otherwise bare Si(001)-(2×1), reaction AsH2* → AsH* + H* (decomposition of an adsorbed fragment; the group's H moves to a surface Si atom that is two bonds from its site, and its As atom bonds to a surface Si atom that is two bonds from its site) at the two atoms of one dimer (Si-AsH2 and Si-H), 2.36 nm² cell by r2SCAN+rVV10 (remark: a bare dimer is flat rather than buckled in some state; its electronic state is in doubt) → r(H-Si), bond formed, in the product geometry 1.49 angstrom, r(As-Si), bond formed, in the product geometry 2.51 angstrom